With PBE+D3(BJ), we obtain for WMoSe₂Te₂ [Pm, No. 6] a theoretical VBM–CBM gap of 0.00 eV.

With HSE06@PBE, we obtain for cubic lanthanum aluminate (+3% uniaxial strain along [111], other dimensions held) a theoretical VBM–CBM gap of 5.07 eV. As measured, unstrained LaAlO3 (perovskite) has a band gap of 5.6 eV (d-state bandgap).